Computed values

1. ScVMoO7 in P-1, ion: Cu, by: interstitial, directions: 1: a learned potential (on structures that it relaxed and DFT didn't) MLIP migration barrier of interstitial Cu along the lowest-energy path 0.701 eV
2. Fe2GeO4 in Fd-3m, ion: Cu, by: interstitial, directions: 1: a learned potential (on structures that it relaxed and DFT didn't) MLIP migration barrier of interstitial Cu along the lowest-energy path 0.117 eV